Q: What does HSE give for In2BiSe [R-3m, rhombohedral] (remark: without LO-TO splitting)?
A: The maximum zone-center phonon frequency (no LO-TO splitting) is 113 cm-1.